Simulation summary

formula & system & functional & remark & activation energy from the adsorbed state [eV] & barrier height relative to the separated reactants [eV] & transition-state energy relative to the adsorbed products [eV] \\
\hline
a-SiO₂ surface at a coverage of 4.1 Si-CH₃ nm⁻² & etch step (*O)2Si(CH3)2 + HF(g) + NH3(g) → (*O)SiF(CH3)2 + *OH + NH3(g) (HF breaking the Si-O back bond, with NH3 as the proton's relay), Si site with initial bond lengths Si-O 1.64, 1.65 Å and Si-C 1.84, 1.85 Å, breaking the 1.64 Å bond, 1.45 nm² cell & HSE06-D3(BJ)//r2SCAN+rVV10 with a CCSD(T) cluster correction & r2SCAN+rVV10 missed its lab check on barriers; may include the release of crowding strain; one patch of a glass that a learned potential made; one site of one small amorphous model & 0.98 & -0.10 & 0.84 \\